## initially bare Cu(111), after adsorbing 1.5 S per nm², 0.66 nm² cell
r²SCAN+rVV10 results
remark: from a provisional projection
ICOHP averaged over the bonds from added S in a face-centred cubic (fcc) hollow to its 3 Cu neighbours: -2.35 eV
average ICOBI(S–Cu) (added S at fcc site, bound to 3 Cu): 0.35